Calculated properties

Compound	Symmetry	Method	Result
C10H8Cl4O6Pb	C2/c	r²SCAN with spin–orbit coupling	valence-band spin splitting Δ_v 0.00 meV; spin-splitting parameter α of the valence band 0.00 eV Å; conduction band spin-splitting energy 0.00 meV; linear spin-splitting coefficient of the conduction band 0.00 eV Å
NbP4S10Cl5	No. 2	r²SCAN with spin–orbit coupling	valence-band spin splitting Δ_v 0.00 meV; spin-splitting parameter α of the valence band 0.00 eV Å; conduction band spin-splitting energy 0.00 meV; linear spin-splitting coefficient of the conduction band 0.00 eV Å
Nb3SeCl7	No. 156	r²SCAN with spin–orbit coupling	valence-band spin splitting Δ_v 0.00 meV; conduction band spin-splitting energy 0.00 meV
CdPdCl4	No. 14	r²SCAN with spin–orbit coupling	valence-band spin splitting Δ_v 0.00 meV; spin-splitting parameter α of the valence band 0.00 eV Å; conduction band spin-splitting energy 0.00 meV; linear spin-splitting coefficient of the conduction band 0.00 eV Å
K2CeI4Cl2	No. 12	r²SCAN with spin–orbit coupling	valence-band spin splitting Δ_v 0.00 meV; spin-splitting parameter α of the valence band 0.00 eV Å; conduction band spin-splitting energy 0.00 meV; linear spin-splitting coefficient of the conduction band 0.00 eV Å
TlCuZrS3	Cmcm	r²SCAN with spin–orbit coupling	valence-band spin splitting Δ_v 0.00 meV; spin-splitting parameter α of the valence band 0.00 eV Å; conduction band spin-splitting energy 0.00 meV; linear spin-splitting coefficient of the conduction band 0.00 eV Å
K2CuP3S9	No. 14	r²SCAN with spin–orbit coupling	valence-band spin splitting Δ_v 0.00 meV; spin-splitting parameter α of the valence band 0.00 eV Å; conduction band spin-splitting energy 0.00 meV; linear spin-splitting coefficient of the conduction band 0.00 eV Å
C2H6O2	P212121	r²SCAN with spin–orbit coupling	valence-band spin splitting Δ_v 1 meV; conduction band spin-splitting energy 0.00 meV
C11H10O4	No. 2	r²SCAN with spin–orbit coupling	valence-band spin splitting Δ_v 0.00 meV; spin-splitting parameter α of the valence band 0.00 eV Å; conduction band spin-splitting energy 0.00 meV; linear spin-splitting coefficient of the conduction band 0.00 eV Å
Sb8Se9S3	No. 2	r²SCAN with spin–orbit coupling	valence-band spin splitting Δ_v 0.00 meV; spin-splitting parameter α of the valence band 0.00 eV Å; conduction band spin-splitting energy 0.00 meV; linear spin-splitting coefficient of the conduction band 0.00 eV Å
K2AuAs	No. 63	r²SCAN with spin–orbit coupling	valence-band spin splitting Δ_v 0.00 meV; spin-splitting parameter α of the valence band 0.00 eV Å; conduction band spin-splitting energy 0.00 meV; linear spin-splitting coefficient of the conduction band 0.00 eV Å
cesium dibromoiodate(I) (CsIBr2)	No. 166	r²SCAN with spin–orbit coupling	valence-band spin splitting Δ_v 0.00 meV; spin-splitting parameter α of the valence band 0.00 eV Å; conduction band spin-splitting energy 0.00 meV; linear spin-splitting coefficient of the conduction band 0.00 eV Å
C19H16N2O	No. 2	r²SCAN with spin–orbit coupling	valence-band spin splitting Δ_v 0.00 meV; spin-splitting parameter α of the valence band 0.00 eV Å; conduction band spin-splitting energy 0.00 meV; linear spin-splitting coefficient of the conduction band 0.00 eV Å
YSiO2N	No. 63	r²SCAN with spin–orbit coupling	valence-band spin splitting Δ_v 0.00 meV; spin-splitting parameter α of the valence band 0.00 eV Å; conduction band spin-splitting energy 0.00 meV; linear spin-splitting coefficient of the conduction band 0.00 eV Å
Rb2K3CuAs2	No. 194	r²SCAN with spin–orbit coupling	valence-band spin splitting Δ_v 0.00 meV; spin-splitting parameter α of the valence band 0.00 eV Å; conduction band spin-splitting energy 0.00 meV; linear spin-splitting coefficient of the conduction band 0.00 eV Å
C18H10N2SSe	Pmn21	r²SCAN with spin–orbit coupling	valence-band spin splitting Δ_v 0.00 meV; conduction band spin-splitting energy 0.00 meV
Ca2Br3Cl	No. 164	r²SCAN with spin–orbit coupling	valence-band spin splitting Δ_v 0.00 meV; spin-splitting parameter α of the valence band 0.00 eV Å; conduction band spin-splitting energy 0.00 meV; linear spin-splitting coefficient of the conduction band 0.00 eV Å
C10H10O7	P-1	r²SCAN with spin–orbit coupling	valence-band spin splitting Δ_v 0.00 meV; spin-splitting parameter α of the valence band 0.00 eV Å; conduction band spin-splitting energy 0.00 meV; linear spin-splitting coefficient of the conduction band 0.00 eV Å
In3AsTeSe2	Cm	r²SCAN with spin–orbit coupling	valence-band spin splitting Δ_v 0.00 meV; spin-splitting parameter α of the valence band 0.21 eV Å; conduction band spin-splitting energy 6 meV; linear spin-splitting coefficient of the conduction band 0.49 eV Å
LaPoI	No. 59	r²SCAN with spin–orbit coupling	valence-band spin splitting Δ_v 0.00 meV; spin-splitting parameter α of the valence band 0.00 eV Å; conduction band spin-splitting energy 0.00 meV; linear spin-splitting coefficient of the conduction band 0.00 eV Å
Cu(C4H4N2)(SCN)	No. 4	r²SCAN with spin–orbit coupling	valence-band spin splitting Δ_v 4 meV; conduction band spin-splitting energy 0.00 meV
CeThS4	No. 123	r²SCAN with spin–orbit coupling	valence-band spin splitting Δ_v 0.00 meV; spin-splitting parameter α of the valence band 0.00 eV Å; conduction band spin-splitting energy 0.00 meV; linear spin-splitting coefficient of the conduction band 0.00 eV Å
Sr3Ir2H12	P-3m1	r²SCAN with spin–orbit coupling	valence-band spin splitting Δ_v 0.00 meV; spin-splitting parameter α of the valence band 0.00 eV Å; conduction band spin-splitting energy 0.00 meV; linear spin-splitting coefficient of the conduction band 0.00 eV Å
C18F16	No. 2	r²SCAN with spin–orbit coupling	valence-band spin splitting Δ_v 0.00 meV; spin-splitting parameter α of the valence band 0.00 eV Å; conduction band spin-splitting energy 0.00 meV; linear spin-splitting coefficient of the conduction band 0.00 eV Å